| Crystal | System | Method | Remark | E_seg at the most stable segregation site, relative to a substitutional site in bulk RhAl (negative if bound) [eV] |
|---|---|---|---|---|
| Cu substituting for Rh at the coincidence interface of RhAl(110) with O-terminated α-quartz SiO2(0001) | one solute atom per 1.25 nm², matched at 10:6 surface cells, rotated by 0°, SiO2 strained by 0.9% and -1.1% | DFT (r2SCAN) | not checked against measurements; an idealized interface, with no sites tried inside the SiO2; the partner has distorted | -2.85 |
| Al-site Ge at the [1-10] symmetric tilt Σ3 (112) grain boundary in CsCl-type RhAl | 1 solute atom per 0.87 nm² | DFT (r2SCAN) | not checked against measurements | -0.54 |